DFT results

formula	space group	case	measured	functional	remark	result
TaCrN₂	P6̄	-	-	PBEsol	-	formation energy -0.86 eV/atom
B20 NiSi	P2₁3	(0 0 1) facet, film 6.8 angstroms in thickness	NiSi (Pnma): work function = 4.82 eV	r2SCAN	-	work function 4.67 eV
ordered Al₀.₅InGa₀.₅O₃	P6̄m2	Zn-on-In substitution (Zn_In), substituted fraction x = 1/6	-	r2SCAN	-	net spin moment of the cell 1 μB; largest spin moment on one atom 0.106 μB
Ag₂S	Cmcm	(1 0 0) facet, film 9.3 angstroms in thickness	bulk Ag2S (α, monoclinic): band gap = 1.0 eV (298 K, approximate)	PBEsol	-	theoretical band gap 1.42 eV
SnGeSi	P3m1	P-on-Si substitution (P_Si) (site 2 of 4), substituted fraction x = 1/12	-	PBEsol	doubtful	net spin moment of the cell 0.333 μB; largest spin moment on one atom 0.012 μB
NbW3Te4Se4	-	sheet	-	LDA	-	work function 5.31 eV
Ti₂VN₃	I4/mmm	(0 0 1) facet, film 12.5 angstroms in thickness	-	r2SCAN+rVV10	-	work function 3.13 eV
CoCuSn₂	P3̄m1	-	-	PBEsol	-	volume 17.3 Å³/atom
ordered Mg₀.₅Cd₀.₅Se	R3m	neutral Se antisite on the Mg site (Se_Mg), 28-atom simulation cell, with respect to the elemental phases	-	r2SCAN	-	formation energy 4.59 eV
Li₃NbS₄	P4̄3m	Cu-on-Li substitution (Cu_Li), substituted fraction x = 1/12	-	PBEsol	-	substitution energy 1.38 eV
MoSTe	Cm	sheet, number of layers: 2	-	LDA	-	ionization energy 5.08 eV
LiAg₂In₂	R3̄m	-	-	r2SCAN	doubtful: the cell and its end members may not have kept one structure	energy of mixing from Li3In2 and Ag3In2 in the R-3m structure -38.26 meV/atom
Zr₃C₂N	P3̄1m	(101̄0) facet, film 4.9 angstroms in thickness	-	PBEsol	-	mean distance to the nearest neighbour 2.130 Å; distance between the film's outermost nuclei 3.138 Å; shortest distance between two atoms 2.057 Å
FeNiB₂	Pmn2₁	(1 0 0) facet, film 9.2 angstroms in thickness	-	PBE	doubtful	work function 5.08 eV
In₂AlAs₃	P3m1	(112̄0) facet, film 6.3 angstroms in thickness	-	PBE	-	electron affinity 4.63 eV
Pt5S7Se3	P3m1	Fe substituting for Pt (site 1 of 5), 20% Fe	-	LDA	doubtful: the cell isn't fully relaxed	density of states within about 0.4 eV of the Fermi level 0.369 states/eV per atom; net spin moment of the cell 0.000 μB; largest spin moment on one atom 0.000 μB